First-principles data

BaHf4Se8 [R-3m] | HSE06 | computed energy band gap 0.00 eV
Cu2GeTe2Se(112) surface [Imm2, #44] | r2SCAN | surface energy γ 0.37 J m⁻²
B1 ZnSe | r2SCAN | net magnetic moment μ 0.00 Bohr magnetons per atom
MgAl2GeN4 [Pmn21, #31], wavelength: 589 | HSE06 | HSE06 refractive index at 589 nm 2.06 | HSE06 birefringence at 589 nm 0.032
CaLaAlO4 [C2/m] | HSE06 | formation enthalpy -3.28 eV atom⁻¹
HfWO4 [P-1], (1-10) surface | r2SCAN | surface energy γ 1.59 J m⁻²
ZrNiIr [P63/mmc, #194] | r2SCAN | mass density 12.66 g/cm^3 | E_compound − E_competing phases -10 meV/atom | atomization energy per atom 6.51 eV atom⁻¹ | Fermi-level density of states 0.53 per eV per atom
TiW7 [P4/mmm, #123] | r²SCAN+rVV10 | formation enthalpy -0.06 eV atom⁻¹